Relaxed structures from a DFT study of Ni substituting for Al at the coincidence interface of RuAl(110) with Si-terminated 3C-SiC(111)

They can include metastable forms and reference structures, such as a clean host or a free molecule. Learned potentials proposed many of the starting structures, and made any amorphous part.

A periodic cell (Al77C80NiRu78Si80), relaxed in r2SCAN with the first 66 atoms held:
316
Lattice="-8.9482 8.4365 0 -5.9655 -12.6547 0 -0.5415 -0.1772 22.9711" pbc="T T T"
Si -8.289 -10.577 20.204
Si -5.266 -9.76 20.234
Si -10.53 -8.459 20.198
Si -4.512 -6.818 20.2
Si -12.781 -6.377 20.186
Si -9.772 -5.571 20.23
Si -6.78 -4.674 20.187
Si -14.988 -4.277 20.176
Si -3.815 -3.89 20.176
Si -11.979 -3.455 20.225
Si -9.026 -2.583 20.207
Si -6.049 -1.75 20.206
Si -3.044 -0.958 20.249
Si -11.249 -0.465 20.199
Si -8.294 0.38 20.213
Si -5.274 1.254 20.211
Si -10.504 2.497 20.154
Si -7.533 3.328 20.23
Si -9.776 5.386 20.202
Si -7.515 -7.658 20.253
C -7.003 -9.369 20.807
C -9.242 -7.257 20.842
C -3.278 -5.556 20.793
C -11.516 -5.171 20.834
C -8.513 -4.281 20.769
C -5.529 -3.414 20.829
C -2.553 -2.675 20.818
C -10.742 -2.168 20.755
C -12.961 -0.067 20.777
C -10.011 0.809 20.804
C -7.011 1.589 20.839
C -9.258 3.713 20.79
C -6.299 4.602 20.774
C -8.579 6.693 20.828
C -6.235 -6.356 20.936
C -13.73 -3.068 20.883
C -7.768 -1.312 20.882
C -4.812 -0.457 20.858
C -1.851 0.372 20.894
C -4.04 2.533 20.858
Ru -6.372 -0.106 22.499
Ru -6.388 -4.475 22.636
Ru -15.377 -4.432 22.608
Ru -3.488 -0.151 22.619
Ru -9.481 -8.559 22.699
Ru -6.478 -8.618 22.744
Ru -3.326 -4.41 22.695
Ru -9.369 -4.341 22.678
Ru -9.439 -0.077 22.74
Al -11.008 1.851 22.734
Al -10.937 -6.439 22.801
Ru -12.351 -4.352 22.76
Al -4.968 -2.362 22.795
Al -2.024 -2.256 22.817
Al -10.909 -2.214 22.808
Al -7.884 -2.237 22.832
Al -7.847 1.945 22.787
Ru -6.439 4.141 22.818
Al -7.944 6.161 22.79
Al -7.885 -10.7 22.891
Al -7.975 -6.51 22.857
Al -4.991 -6.472 22.894
Al -13.923 -2.303 22.874
Ru -12.575 -0.149 22.872
Al -4.851 2.02 22.853
Ru -9.382 3.953 22.886
Al -7.363 -4.181 1.833
Al -4.381 -4.202 1.837
Ru -5.873 -2.083 1.835
Ru -8.894 2.183 1.825
Ru -8.877 6.323 1.839
Ru -5.896 -10.544 1.913
Al -10.312 -8.408 1.91
Al -7.407 -8.408 1.867
Ru -11.851 -6.303 1.902
Ru -8.89 -6.268 1.893
Ru -5.911 -6.301 1.935
Al -13.348 -4.201 1.905
Al -10.397 -4.168 1.913
Ru -11.866 -2.057 1.891
Ru -8.863 -2.083 1.858
Ru -2.925 -2.062 1.864
Al -10.324 0.022 1.91
Al -7.368 0.03 1.861
Al -4.413 0.022 1.853
Al -1.387 0.003 1.89
Ru -11.858 2.107 1.907
Ru -5.872 2.132 1.857
Ru -2.887 2.099 1.907
Al -4.467 -8.417 1.99
Al -10.444 4.257 1.957
Al -7.344 4.25 1.992
Al -7.353 -10.535 4.037
Ru -8.847 -8.417 3.997
Ru -5.906 -8.414 4.032
Al -10.354 -6.302 4.02
Al -7.384 -6.294 4.025
Al -4.389 -6.307 4.043
Ru -14.827 -4.208 4
Ru -11.859 -4.196 4.01
Ru -8.863 -4.183 3.972
Ru -5.871 -4.185 3.963
Ru -2.929 -4.194 4.01
Al -13.341 -2.082 4.04
Al -10.366 -2.074 3.993
Al -7.37 -2.076 3.978
Al -4.379 -2.076 3.999
Al -1.41 -2.091 4.002
Ru -11.847 0.034 4.026
Ru -8.861 0.039 3.982
Ru -5.883 0.026 3.962
Ru -2.891 0.017 3.989
Al -10.357 2.139 4.024
Al -7.4 2.139 3.983
Al -4.388 2.128 4.007
Ru -8.886 4.242 4.009
Ru -5.866 4.239 4.002
Al -7.388 6.341 4.006
Al -7.376 -4.181 6.045
Al -10.342 -8.413 6.084
Al -7.354 -8.424 6.122
Al -4.392 -8.409 6.125
Ru -11.853 -6.292 6.118
Ru -8.839 -6.295 6.127
Al -13.342 -4.192 6.121
Al -10.331 -4.192 6.078
Al -4.38 -4.19 6.12
Ru -8.878 -2.075 6.09
Ru -5.864 -2.091 6.089
Al -10.348 0.042 6.111
Al -7.374 0.032 6.08
Al -4.378 0.017 6.069
Al -1.393 0.015 6.118
Ru -5.904 2.135 6.086
Ru -2.881 2.112 6.112
Al -10.37 4.241 6.13
Al -7.378 4.248 6.079
Ru -5.863 -10.532 6.169
Ru -5.875 -6.29 6.158
Ru -11.83 -2.073 6.154
Ru -2.874 -2.091 6.154
Ru -11.847 2.148 6.17
Ru -8.871 2.153 6.156
Ru -8.867 6.342 6.153
Al -7.384 -2.063 8.094
Al -4.416 2.13 8.1
Al -7.366 -10.557 8.242
Ru -8.851 -8.436 8.178
Al -10.309 -6.305 8.182
Ru -11.784 -4.195 8.188
Ru -8.794 -4.203 8.199
Ru -5.953 -4.215 8.188
Al -4.373 -2.125 8.228
Ru -5.84 0.006 8.158
Ru -2.903 -0.028 8.239
Ru -11.834 0.081 8.248
Ru -8.851 0.052 8.219
Al -7.343 2.144 8.249
Ru -8.841 4.273 8.244
Ru -5.895 4.271 8.168
Ru -5.861 -8.412 8.253
Al -7.363 -6.348 8.293
Al -4.414 -6.301 8.322
Ru -14.82 -4.235 8.252
Ru -2.898 -4.188 8.291
Al -13.278 -2.083 8.284
Al -10.328 -2.057 8.254
Al -1.399 -2.097 8.347
Al -10.339 2.158 8.334
Al -7.358 6.38 8.296
Al -10.358 -8.393 10.123
Al -7.411 -8.557 10.204
Al -4.571 -4.228 10.17
Al -13.204 -4.127 10.188
Al -10.217 -4.094 10.217
Ru -6.004 -2.107 10.225
Al -7.253 0.082 10.188
Al -10.234 4.209 10.233
Al -7.319 4.273 10.216
Al -4.37 -8.465 10.288
Ni -7.345 -4.266 10.331
Ru -8.724 -2.086 10.314
Al -4.424 -0.14 10.278
Al -1.467 0.037 10.259
Al -10.351 0.075 10.251
Ru -5.685 2.11 10.333
Ru -2.988 2.081 10.326
Ru -5.842 -10.563 10.364
Ru -11.762 -6.295 10.378
Ru -8.938 -6.285 10.393
Ru -11.756 -2.07 10.461
Ru -8.738 2.091 10.535
Ru -11.927 2.231 10.628
Ru -5.988 -6.447 10.691
Ru -8.792 6.544 10.79
Ru -2.892 -2.317 10.853
Si -10.423 2.409 12.532
Si -8.32 -10.538 12.6
Si -5.385 -9.766 12.589
Si -7.603 -7.567 12.631
Si -4.557 -6.827 12.595
Si -12.758 -6.396 12.563
Si -9.774 -5.521 12.587
Si -6.867 -4.593 12.556
Si -15.023 -4.201 12.628
Si -3.882 -3.789 12.648
Si -12.019 -3.3 12.617
Si -9.091 -2.541 12.638
Si -6.086 -1.668 12.56
Si -11.342 -0.572 12.642
Si -8.35 0.489 12.648
Si -5.369 1.324 12.626
Si -7.636 3.242 12.617
Si -10.594 -8.508 12.676
Si -3.136 -0.781 12.697
Si -9.831 5.43 12.664
C -3.307 -5.518 13.124
C -6.326 -6.313 13.173
C -11.537 -5.07 13.19
C -2.611 -2.528 13.209
C -7.816 -1.254 13.24
C -8.547 6.713 13.177
C -7.093 -9.272 13.278
C -9.339 -7.219 13.285
C -8.574 -4.234 13.291
C -5.593 -3.381 13.263
C -13.771 -2.989 13.305
C -4.862 -0.394 13.278
C -13.065 -0.069 13.273
C -1.839 0.42 13.286
C -10.094 0.745 13.306
C -9.339 3.758 13.299
C -6.371 4.567 13.257
C -10.767 -2.163 13.411
C -7.075 1.648 13.387
C -4.08 2.504 13.352
Si -6.309 -6.356 15.126
Si -3.318 -5.543 15.098
Si -11.536 -5.096 15.124
Si -5.583 -3.401 15.144
Si -8.555 6.701 15.135
Si -7.076 -9.295 15.165
Si -9.307 -7.213 15.178
Si -8.558 -4.247 15.166
Si -13.777 -2.987 15.175
Si -2.614 -2.553 15.157
Si -10.783 -2.155 15.236
Si -7.813 -1.283 15.155
Si -4.843 -0.425 15.168
Si -13.042 -0.055 15.157
Si -1.843 0.405 15.175
Si -10.058 0.777 15.176
Si -7.066 1.654 15.22
Si -4.075 2.503 15.212
Si -9.318 3.751 15.168
Si -6.335 4.587 15.154
C -5.052 -5.106 15.728
C -11.058 4.181 15.746
C -6.563 -10.994 15.795
C -8.791 -8.889 15.83
C -5.817 -8.045 15.782
C -11.05 -6.789 15.768
C -8.041 -5.949 15.773
C -13.28 -4.695 15.76
C -10.289 -3.86 15.821
C -7.302 -2.985 15.785
C -4.332 -2.134 15.773
C -12.531 -1.736 15.815
C -1.344 -1.311 15.759
C -9.53 -0.891 15.826
C -6.561 -0.04 15.826
C -3.572 0.801 15.82
C -11.793 1.218 15.766
C -8.816 2.062 15.801
C -5.815 2.918 15.824
C -8.066 5.015 15.774
Si -5.051 -5.117 17.645
Si -6.554 -10.997 17.683
Si -8.785 -8.886 17.711
Si -5.801 -8.061 17.69
Si -11.038 -6.793 17.672
Si -8.033 -5.957 17.682
Si -13.268 -4.691 17.666
Si -10.28 -3.855 17.706
Si -7.294 -2.992 17.676
Si -4.32 -2.152 17.677
Si -12.515 -1.736 17.697
Si -1.338 -1.322 17.678
Si -9.527 -0.887 17.695
Si -6.552 -0.036 17.705
Si -3.567 0.802 17.704
Si -11.777 1.211 17.663
Si -8.792 2.057 17.683
Si -5.804 2.922 17.696
Si -11.043 4.168 17.657
Si -8.052 5.004 17.677
C -8.284 -10.594 18.323
C -5.295 -9.764 18.319
C -10.522 -8.472 18.303
C -7.518 -7.631 18.339
C -4.556 -6.796 18.299
C -12.782 -6.379 18.291
C -9.775 -5.551 18.319
C -6.777 -4.695 18.284
C -15.012 -4.265 18.289
C -3.822 -3.848 18.274
C -12.025 -3.442 18.314
C -9.015 -2.583 18.313
C -6.044 -1.732 18.318
C -3.071 -0.901 18.334
C -11.261 -0.471 18.29
C -8.283 0.37 18.322
C -5.293 1.23 18.326
C -10.531 2.475 18.271
C -7.54 3.31 18.313
C -9.787 5.422 18.288

A periodic cell (Al77C80NiRu78Si80), relaxed in r2SCAN with the first 66 atoms held:
316
Lattice="-8.9482 8.4365 0 -5.9655 -12.6547 0 -0.5415 -0.1772 22.9711" pbc="T T T"
Si -8.289 -10.577 20.204
Si -5.266 -9.76 20.234
Si -10.53 -8.459 20.198
Si -4.512 -6.818 20.2
Si -12.781 -6.377 20.186
Si -9.772 -5.571 20.23
Si -6.78 -4.674 20.187
Si -14.988 -4.277 20.176
Si -3.815 -3.89 20.176
Si -11.979 -3.455 20.225
Si -9.026 -2.583 20.207
Si -6.049 -1.75 20.206
Si -3.044 -0.958 20.249
Si -11.249 -0.465 20.199
Si -8.294 0.38 20.213
Si -5.274 1.254 20.211
Si -10.504 2.497 20.154
Si -7.533 3.328 20.23
Si -9.776 5.386 20.202
Si -7.515 -7.658 20.253
C -7.003 -9.369 20.807
C -9.242 -7.257 20.842
C -3.278 -5.556 20.793
C -11.516 -5.171 20.834
C -8.513 -4.281 20.769
C -5.529 -3.414 20.829
C -2.553 -2.675 20.818
C -10.742 -2.168 20.755
C -12.961 -0.067 20.777
C -10.011 0.809 20.804
C -7.011 1.589 20.839
C -9.258 3.713 20.79
C -6.299 4.602 20.774
C -8.579 6.693 20.828
C -6.235 -6.356 20.936
C -13.73 -3.068 20.883
C -7.768 -1.312 20.882
C -4.812 -0.457 20.858
C -1.851 0.372 20.894
C -4.04 2.533 20.858
Ru -6.372 -0.106 22.499
Ru -6.388 -4.475 22.636
Ru -15.377 -4.432 22.608
Ru -3.488 -0.151 22.619
Ru -9.481 -8.559 22.699
Ru -6.478 -8.618 22.744
Ru -3.326 -4.41 22.695
Ru -9.369 -4.341 22.678
Ru -9.439 -0.077 22.74
Al -11.008 1.851 22.734
Al -10.937 -6.439 22.801
Ru -12.351 -4.352 22.76
Al -4.968 -2.362 22.795
Al -2.024 -2.256 22.817
Al -10.909 -2.214 22.808
Al -7.884 -2.237 22.832
Al -7.847 1.945 22.787
Ru -6.439 4.141 22.818
Al -7.944 6.161 22.79
Al -7.885 -10.7 22.891
Al -7.975 -6.51 22.857
Al -4.991 -6.472 22.894
Al -13.923 -2.303 22.874
Ru -12.575 -0.149 22.872
Al -4.851 2.02 22.853
Ru -9.382 3.953 22.886
Al -7.367 -4.173 1.833
Al -4.387 -4.195 1.839
Ru -5.877 -2.074 1.837
Ru -8.898 2.192 1.825
Ru -8.882 6.332 1.84
Ru -5.901 -10.535 1.911
Al -10.318 -8.399 1.908
Al -7.412 -8.399 1.867
Ru -11.857 -6.291 1.902
Ru -8.895 -6.259 1.892
Ru -5.915 -6.292 1.934
Al -13.356 -4.192 1.905
Al -10.401 -4.159 1.914
Ru -8.867 -2.075 1.862
Ru -2.93 -2.054 1.866
Ru -11.869 -2.048 1.889
Al -10.33 0.03 1.909
Al -7.372 0.038 1.861
Al -4.416 0.03 1.854
Al -1.394 0.011 1.892
Ru -11.863 2.115 1.907
Ru -5.877 2.14 1.855
Ru -2.892 2.108 1.905
Al -4.473 -8.408 1.989
Al -10.448 4.267 1.956
Al -7.347 4.261 1.993
Al -7.365 -10.52 4.031
Ru -8.861 -8.403 3.995
Ru -5.919 -8.402 4.028
Al -10.365 -6.283 4.019
Al -7.396 -6.28 4.023
Al -4.4 -6.291 4.041
Ru -14.838 -4.188 4.004
Ru -11.873 -4.178 4.007
Ru -8.871 -4.168 3.975
Ru -5.884 -4.173 3.966
Ru -2.937 -4.174 4.007
Al -13.35 -2.063 4.033
Al -10.377 -2.057 3.996
Al -7.379 -2.059 3.985
Al -4.393 -2.06 4.006
Al -1.418 -2.07 4.008
Ru -5.893 0.042 3.962
Ru -2.903 0.035 3.993
Ru -11.857 0.053 4.025
Ru -8.871 0.059 3.979
Al -4.403 2.144 4.001
Al -10.365 2.158 4.023
Al -7.405 2.158 3.983
Ru -8.894 4.262 4.008
Ru -5.872 4.258 4.005
Al -7.399 6.36 4.006
Al -10.355 -8.386 6.095
Al -7.377 -8.397 6.121
Al -4.413 -8.38 6.131
Ru -11.875 -6.268 6.116
Ru -8.859 -6.282 6.125
Al -13.368 -4.162 6.121
Al -10.365 -4.164 6.063
Al -7.383 -4.158 6.056
Al -4.399 -4.165 6.113
Ru -5.883 -2.061 6.099
Ru -8.895 -2.044 6.095
Al -4.39 0.04 6.074
Al -1.408 0.041 6.12
Al -10.37 0.071 6.109
Al -7.384 0.056 6.081
Ru -2.904 2.145 6.102
Ru -5.91 2.16 6.089
Al -10.372 4.269 6.122
Al -7.384 4.272 6.082
Ru -5.879 -10.495 6.16
Ru -5.894 -6.287 6.155
Ru -2.886 -2.065 6.157
Ru -11.857 -2.039 6.151
Ru -11.862 2.177 6.166
Ru -8.879 2.179 6.151
Ru -8.877 6.372 6.163
Ru -8.889 -4.149 8.138
Al -7.407 -2.037 8.129
Al -4.422 2.161 8.104
Al -7.406 -10.516 8.193
Ru -8.83 -8.402 8.221
Al -10.349 -6.268 8.169
Ru -5.923 -4.186 8.184
Ru -11.842 -4.144 8.184
Al -4.379 -2.094 8.229
Ru -5.852 0.039 8.16
Ru -8.874 0.101 8.204
Ru -8.839 4.298 8.244
Ru -5.896 4.3 8.18
Ru -5.937 -8.367 8.293
Al -7.389 -6.276 8.288
Al -4.437 -6.259 8.316
Ru -14.847 -4.173 8.276
Ru -2.887 -4.16 8.274
Al -1.401 -2.06 8.347
Al -13.319 -2.023 8.281
Al -10.376 -1.995 8.252
Ru -2.917 0.005 8.255
Ru -11.881 0.138 8.255
Al -10.345 2.193 8.326
Al -7.338 2.171 8.257
Al -7.383 6.419 8.303
Al -10.357 -8.334 10.141
Al -4.505 -4.151 10.151
Al -13.267 -4.051 10.209
Al -7.505 -4.134 10.172
Al -10.303 -4.016 10.195
Ru -5.971 -2.066 10.248
Al -10.39 0.129 10.24
Al -7.256 0.099 10.189
Al -10.232 4.242 10.229
Al -7.32 4.299 10.222
Ru -5.936 -10.409 10.324
Al -4.432 -8.359 10.291
Ru -8.999 -6.227 10.348
Ru -8.816 -1.988 10.315
Al -4.418 -0.097 10.287
Al -1.473 0.077 10.272
Ru -5.656 2.139 10.35
Ru -2.93 2.163 10.298
Ni -7.471 -8.33 10.355
Ru -11.803 -6.239 10.371
Ru -11.821 -2.001 10.459
Ru -8.737 2.117 10.537
Ru -6.049 -6.181 10.746
Ru -11.941 2.283 10.669
Ru -8.809 6.58 10.808
Ru -2.886 -2.279 10.852
Si -10.4 2.396 12.536
Si -8.316 -10.565 12.6
Si -5.363 -9.787 12.578
Si -7.607 -7.662 12.555
Si -4.532 -6.827 12.6
Si -12.744 -6.412 12.563
Si -9.749 -5.537 12.56
Si -15.015 -4.237 12.643
Si -3.862 -3.8 12.644
Si -11.999 -3.309 12.609
Si -9.046 -2.552 12.627
Si -6.08 -1.672 12.576
Si -11.325 -0.597 12.628
Si -5.359 1.311 12.636
Si -7.63 3.227 12.614
Si -10.586 -8.547 12.675
Si -6.787 -4.659 12.656
Si -3.132 -0.799 12.715
Si -8.338 0.46 12.656
Si -9.818 5.419 12.674
C -3.29 -5.525 13.128
C -9.32 -7.247 13.25
C -6.315 -6.399 13.162
C -11.511 -5.083 13.174
C -2.597 -2.543 13.217
C -8.528 6.69 13.19
C -7.072 -9.325 13.277
C -8.527 -4.26 13.269
C -5.565 -3.39 13.284
C -13.76 -3.011 13.29
C -7.8 -1.267 13.274
C -4.851 -0.407 13.296
C -13.049 -0.083 13.26
C -1.831 0.397 13.288
C -10.082 0.729 13.303
C -9.328 3.747 13.306
C -6.36 4.549 13.253
C -10.738 -2.185 13.402
C -7.068 1.632 13.386
C -4.066 2.478 13.365
Si -6.304 -6.392 15.125
Si -3.306 -5.553 15.1
Si -11.519 -5.109 15.114
Si -8.543 6.688 15.143
Si -7.063 -9.322 15.161
Si -9.294 -7.229 15.153
Si -8.538 -4.262 15.157
Si -5.567 -3.408 15.16
Si -13.766 -3.002 15.168
Si -2.603 -2.564 15.164
Si -10.766 -2.168 15.227
Si -7.803 -1.292 15.169
Si -4.834 -0.433 15.181
Si -13.031 -0.068 15.15
Si -1.834 0.393 15.18
Si -10.049 0.764 15.174
Si -7.058 1.642 15.222
Si -4.065 2.488 15.218
Si -9.309 3.74 15.173
Si -6.325 4.574 15.151
C -5.048 -5.126 15.72
C -6.55 -11.013 15.797
C -8.779 -8.901 15.823
C -5.807 -8.069 15.781
C -11.035 -6.802 15.756
C -8.031 -5.966 15.762
C -13.265 -4.707 15.755
C -10.272 -3.874 15.81
C -7.291 -2.997 15.79
C -4.32 -2.142 15.784
C -12.518 -1.749 15.805
C -1.333 -1.322 15.763
C -9.523 -0.901 15.83
C -6.552 -0.047 15.836
C -3.561 0.79 15.829
C -11.785 1.206 15.763
C -8.809 2.05 15.802
C -5.806 2.907 15.824
C -11.05 4.171 15.751
C -8.055 5.003 15.778
Si -5.049 -5.127 17.643
Si -6.547 -11.007 17.684
Si -8.778 -8.893 17.707
Si -5.795 -8.072 17.69
Si -11.029 -6.801 17.665
Si -8.028 -5.967 17.677
Si -13.259 -4.698 17.663
Si -10.271 -3.863 17.7
Si -7.289 -3 17.679
Si -4.314 -2.158 17.684
Si -12.508 -1.744 17.691
Si -1.332 -1.329 17.681
Si -9.523 -0.893 17.696
Si -6.547 -0.041 17.711
Si -3.56 0.795 17.71
Si -11.773 1.203 17.662
Si -8.788 2.05 17.684
Si -5.799 2.916 17.696
Si -11.038 4.162 17.659
Si -8.046 4.997 17.679
C -8.277 -10.599 18.323
C -5.288 -9.773 18.319
C -10.516 -8.478 18.3
C -7.512 -7.638 18.337
C -4.552 -6.804 18.297
C -12.774 -6.385 18.289
C -9.769 -5.558 18.315
C -6.774 -4.703 18.283
C -15.005 -4.273 18.29
C -3.819 -3.856 18.274
C -12.017 -3.448 18.31
C -9.01 -2.589 18.312
C -6.04 -1.738 18.321
C -3.065 -0.907 18.338
C -11.258 -0.477 18.29
C -8.279 0.364 18.324
C -5.287 1.225 18.328
C -10.528 2.469 18.271
C -7.535 3.303 18.314
C -9.781 5.415 18.289
